r²SCAN+rVV10 predicts that a surface Ge atom (bonded to 3 Si, and to Sn of the adsorbate; 0.5 Å below the adsorbate-free surface's top heavy atom) beside reacted Sn(NMe2)4 (split into C6H18N3Sn (on Ge and Si) and C2H6N (on Si)) on clean Si0.5Ge0.5(100)-p(2×2) with buckled dimers (coverage 0.82 per nm²) (remark: one random arrangement of the alloy; other products may be lower) has a shortest bond length Ge-Si of 2.41 Å, a longest bond length Ge-Si of 2.44 Å and a bond length Ge-Sn (to the adsorbate) of 2.66 Å.